MoO2F2 adsorbed on Mo(110) precovered with 14.3 Zn per nm², 1.12 nm² cell by rev-vdW-DF2 (remark: this method missed its lab check on clean surfaces) -> adsorbate binding energy (negative = attractive) -1.12 eV
NO on clean GaN(10$\bar{1}$0), coverage 1.01 × 10¹⁴ cm⁻², molecular state by HSE06-D3//r²SCAN+rVV10 (remark: not checked against measurements) -> electronic adsorption energy ΔE$_{ads}$, exothermic negative -1.00 eV
Mo(CO)6 adsorbed on aminated monoclinic HfO2(001), with 3.8 bridging NH2 and 3.8 bridging OH per nm², coverage 0.95 per nm², intact by RPA+rSE@PBEsol//r²SCAN+rVV10 (remark: not checked against measurements; the surface is metastable, as it has a lower form) -> electronic adsorption energy ΔE$_{ads}$, exothermic negative -0.62 eV
Ru(PhEt)(chd) adsorbed on Ru(10-15) precovered with 11.8 H per nm², 1.69 nm² cell, PhEt: ethylbenzene, chd: 1,3-cyclohexadiene by RPBE//rev-vdW-DF2 (remark: the same calculation in rev-vdW-DF2 missed its lab check on clean surfaces; an adsorbate's ring lies on the surface, and has nearly left its metal) -> adsorbate binding energy (negative = attractive) -0.33 eV